polar orthorhombic (Pca21) HfO2 with Al on 6.25% of the cation sites, compensating vacancies on 1.56% of the O sites and uncompensated vacancies on 1.56% of the O sites (stress-free, one quasi-random Hf30Al2O62 cell, lowest unconstrained path found for polarization reversal in 32 formula units) was studied in HSE06 on r2SCAN+rVV10 geometries (remark: the saddle is unconfirmed), where its theoretical E_g (at the transition state) equals 2.35 eV.

Within DFT-LDA, antipolar Pbca HfO2 co-doped with 12.5% Al and 6.25% Ti on the cation sublattice and charge-compensated by 3.12% vacancies on the O sublattice (stress-free, one quasi-random Hf26Al4Ti2O62 cell) (remark: not checked against measurements) is found to have a theoretical E_g (counting any defect levels) of 2.80 eV.

Within GGA-PBEsol, wurtzite GaN with 25% Lu on the cation sublattice (stress-free, one quasi-random Ga36Lu12N48 cell) (remark: the same calculation in HSE06 missed its lab check) is found to have a theoretical E_g (counting any defect levels) of 1.98 eV.

Within HSE06 on r2SCAN+rVV10 geometries, polar orthorhombic (Pca21) ZrO2 with Ti on 6.25% of the cation sites ((111) film at +2% biaxial strain, one quasi-random Zr30Ti2O64 cell) (remark: not checked against measurements) is found to have a theoretical E_g (counting any defect levels) of 4.72 eV.